Computed values

| Formula | Space group | Theory | Result |
|---|---|---|---|
| Ce4UO10 | I4/m | r2SCAN+U | average atomic basin volume of cerium from Bader analysis 15.3 Å^3; average atomic basin volume of uranium from Bader analysis 14.8 Å^3; average atomic basin volume of oxygen from Bader analysis 12.6 Å^3 |
| Tl6OSe2 | C2/m, #12 | r2SCAN+rVV10 shifted to the HSE06 gap | computed optical absorption onset relative to E_g 0.92 eV; energy at which direct absorption first reaches 10 per micrometre 1.49 eV; 589 nm absorption coefficient due to k-conserving transitions 29 per μm; theoretical maximum power conversion efficiency of a 0.5 μm thick solar cell from direct absorption 0.1 % |
| C10H24Br2GeP2 | C2/c, #15 | r2SCAN+rVV10 shifted to the HSE06 gap | energy at which direct absorption first reaches 1 per micrometre 4.61 eV; computed optical absorption onset relative to E_g 0.03 eV; energy at which direct absorption first reaches 10 per micrometre 4.65 eV; 589 nm absorption coefficient due to k-conserving transitions 0.00 per μm; theoretical maximum power conversion efficiency of a 0.5 μm thick solar cell from direct absorption 0.0 % |
| C16H8Br2F4N2 | P-1 | r2SCAN+rVV10 | E_f -0.19 eV atom⁻¹ |